Calculations on MgCd2SSe2 (11-20) (space group P3m1, No. 156) (film thickness 9.7 Å) with r²SCAN (remark: doubtful: it includes the strain energy of another functional's geometry) yield a surface energy γ of 0.72 J m-2.
Calculations on FeAuZn (110) (space group P4/nmm, No. 129) (film thickness 8.3 Å) with GGA-PBEsol yield a surface energy γ of 1.49 J m-2.
With GGA-PBEsol, we obtain for Cd4HgSeTe4 (010) (space group Cm, No. 8) (film thickness 4.5 Å) a surface energy γ of 0.22 J m-2.
With r²SCAN, we obtain for WRuNiSi3 (11-20) (space group R3m, No. 160) (film thickness 7.8 Å) a surface energy γ of 1.85 J m-2.
Calculations on In2AlPAs2 (100) (space group I-4m2, No. 119) (film thickness 8.3 Å) with r²SCAN yield a surface energy γ of 0.70 J m-2.
With HSE, we obtain for MoPtPdNi (110) (space group P4mm, No. 99) (film thickness 3.8 Å) (remark: doubtful: it includes the strain energy of another functional's geometry) a surface energy γ of 2.22 J m-2.
Calculations on Sc3Ir2In3 (10-10) (space group P-62m, No. 189) (film thickness 19.2 Å) with r²SCAN yield a surface energy γ of 1.60 J m-2.
With r2SCAN+rVV10, we obtain for Sc5Ru4Ga (101) (space group P4/mmm, No. 123) (film thickness 9.4 Å) a surface energy γ of 2.42 J m-2.
Calculations on tetragonal Heusler MnRh2Sb (100) (film thickness 4.1 Å) with GGA-PBEsol yield a surface energy γ of 1.71 J m-2.
Calculations on Na2ZnSiSe4 (100) (space group I-4, No. 82) (film thickness 6.7 Å) with PET-MAD-S 1.6 (machine-learned potential) yield a surface energy γ of 0.30 J m-2.
Calculations on Ga3B2P3Sb2 (11-20) (space group R3m, No. 160) (film thickness 7.5 Å) with MACE-MPA-0 (machine-learned potential) yield a surface energy γ of 0.31 J m-2.
Calculations on Au3Ag5 (100) (space group I-4m2, No. 119) (film thickness 6.1 Å) with r²SCAN yield a surface energy γ of 1.07 J m-2.
Calculations on Ba2ThCu2Se5 (010) (space group C2/m, No. 12) (film thickness 8.4 Å) with GGA-PBEsol yield a surface energy γ of 0.68 J m-2.
Calculations on BaZrP2 (11-20) (space group R-3m, No. 166) (film thickness 3.9 Å) with PET-OMAD-S (machine-learned potential) yield a surface energy γ of 0.63 J m-2.
With GGA-PBEsol, we obtain for the (100) surface of SrLaGe4 (space group I-4m2) (9.0 Å film) a surface energy γ of 0.85 J m-2.
Calculations on AgAl3 (100) (space group P4/nmm, No. 129) (film thickness 7.2 Å) with LDA (remark: doubtful: it includes the strain energy of another functional's geometry) yield a surface energy γ of 1.14 J m-2.
Calculations on the (11-20) surface of MgY2GeO6 (space group R-3) (5.4 Å film) with HSE yield a surface energy γ of 1.07 J m-2.
With PET-OMAD-S (machine-learned potential), we obtain for ZnAlSbTe (11-20) (space group R3m, No. 160) (film thickness 4.3 Å) a surface energy γ of 0.41 J m-2.
With HSE, we obtain for Ru4IrNiAl4 (110) (space group P4mm, No. 99) (film thickness 4.1 Å) (remark: doubtful: it includes the strain energy of another functional's geometry) a surface energy γ of 2.43 J m-2.
With EAM (force field), we obtain for AgCu9 (100) (space group Cmmm, No. 65) (film thickness 3.6 Å) a surface energy γ of 1.29 J m-2.
With PBEsol+SOC, we obtain for the (0001) surface of Fe9PtPd2 (space group P-3m1) (6.4 Å film) a surface energy γ of 2.21 J m-2.
With r²SCAN, we obtain for the (001) surface of Y5AuTe4 (space group I4/m) (12.1 Å film) a surface energy γ of 0.55 J m-2.
Calculations on Co4AgSe8 (001) (space group F-43m, No. 216) (film thickness 10.0 Å) with HSE (remark: doubtful: it includes the strain energy of another functional's geometry) yield a surface energy γ of 0.43 J m-2.
Calculations on HgSnS (11-20) (space group P3m1, No. 156) (film thickness 9.9 Å) with r²SCAN (remark: doubtful: the reference from which the result counts may be unsound) yield a surface energy γ of 0.09 J m-2.